Simulation summary

At the r²SCAN level, NbSbO$_4$ (space group #33) shows an energy of formation of -2.31 eV per atom. At the r2SCAN+U level, Ti$_3$O$_4$ (space group #62) shows an energy of formation of -2.95 eV per atom. According to HSEsol, Tl$_2$Hg$_4$AlBr$_3$Cl$_6$ (space group #1) has an energy of formation of -0.95 eV per atom. At the r²SCAN level, CoOs$_2$As$_4$P$_2$ (space group #2) shows an energy of formation of -0.36 eV per atom. At the r²SCAN level, rubidium auride (space group #221) shows an energy of formation of -0.30 eV per atom. At the r²SCAN level, Al2Ti2GeO9 (space group R-3c) shows an energy of formation of -2.90 eV per atom. At the r²SCAN level, boron nitride (space group #131) shows an energy of formation of 0.03 eV per atom. As measured, BN (phase not stated) has a formation enthalpy of -1.32 eV/atom (powder, 298 K, combustion calorimetry). At the r²SCAN level, KNa$_3$Ta$_4$Si$_8$O$_{28}$ (space group #1) shows an energy of formation of -2.95 eV per atom. At the HSE06 level, Cs$_4$ZnSnBi$_2$Te$_2$ (space group #49) shows an energy of formation of -0.70 eV per atom. At the r²SCAN level, corundum-type indium sesquioxide (space group #167) shows an energy of formation of -1.83 eV per atom. When In2O3 (R-3c) is measured, the formation enthalpy is -1.9193 eV/atom (α, 298 K). At the r²SCAN level, CsKMgCl4 (space group Pnma) shows an energy of formation of -2.22 eV per atom. At the r2SCANh level, Ti$_2$PoO$_6$ (space group #15) shows an energy of formation of -2.56 eV per atom. At the r2SCAN+rVV10 level, Pt3In2Sb (space group Cmcm) shows an energy of formation of -0.59 eV per atom. At the HSE06 level, Ca2ThGeMo2O12 (space group I41/a) shows an energy of formation of -2.64 eV per atom. According to r²SCAN, GePo$_7$O$_{16}$ (space group #15) has an energy of formation of -1.14 eV per atom. At the r2SCAN+rVV10 level, Sr$_6$Nb$_7$O$_{21}$ (space group #148) shows an energy of formation of -3.18 eV per atom. According to r²SCAN, CoNi$_3$Be$_5$ (space group #107) has an energy of formation of -0.39 eV per atom. According to HSE06, Li$_3$Y$_3$W$_2$O$_{12}$ (space group #230) has an energy of formation of -2.83 eV per atom. According to r²SCAN, Ti$_4$N$_3$ (space group #13) has an energy of formation of -1.78 eV per atom. At the r²SCAN level, Pa$_2$BeB$_{10}$ (space group #65) shows an energy of formation of -0.48 eV per atom. At the r²SCAN level, VFe$_4$CoSi$_2$ (space group #160) shows an energy of formation of -0.31 eV per atom. According to vdW-DF3-opt2, Pt$_4$TeSe$_4$ (space group #164) has an energy of formation of -0.24 eV per atom. According to PBEsol, BaScGe2 (space group Cmcm) has an energy of formation of -0.61 eV per atom. At the r²SCAN level, HfTi$_3$ (space group #191) shows an energy of formation of -0.01 eV per atom. At the r²SCAN level, Be4V2O9 (space group P-4) shows an energy of formation of -2.63 eV per atom. At the r2SCANh level, Bi$_{10}$Ti$_{12}$O$_{39}$ (space group #1) shows an energy of formation of -2.47 eV per atom. At the r2SCAN+rVV10 level, Mg$_4$Te$_3$Se (space group #115) shows an energy of formation of -1.12 eV per atom. At the r²SCAN level, Ti2Be3Si (space group Pmna) shows an energy of formation of -0.45 eV per atom. At the r²SCAN level, K$_3$Bi$_3$Ti$_4$V$_2$O$_{18}$ (space group #6) shows an energy of formation of -2.54 eV per atom. At the HSE06 level, LaSbSiO$_6$ (space group #188) shows an energy of formation of -2.56 eV per atom. At the r2SCAN+rVV10 level, Zn$_2$Ga$_2$Te$_3$ (space group #141) shows an energy of formation of -0.40 eV per atom. According to PBEsol, monocalcium gallate (space group #19) has an energy of formation of -2.23 eV per atom.